Computed values

Q: What does r²SCAN+rVV10 give for the etch step (*O)3Si(NH2) + HF(g) → (*O)3SiF + NH3(g) (HF replacing NH2, with a neighbouring group of the surface as the proton's relay) on α-cristobalite SiO<sub>2</sub>(101) at 4.9 NH<sub>2</sub>/nm² (periodic slab with a lateral area of 1.63 nm²) (remark: the surface is metastable, as it has a lower form)?
A: The length of the new Si-F bond in the product is 1.59 Å and the length of the new N-H bond in the product is 1.01 Å.